| Crystal | Symmetry | Method | Result |
|---|---|---|---|
| NdTaSbO | P4/nmm | PBEsol+U | density of states within about 0.2 eV of the Fermi level 0.549 states/eV per atom; spin polarisation near the Fermi level 5.47 %; largest spin moment on one atom 2.847 μB |
| HfNi2Ge | P63/mmc | DFT (LDA) | density of states within about 0.2 eV of the Fermi level 0.646 states/eV per atom |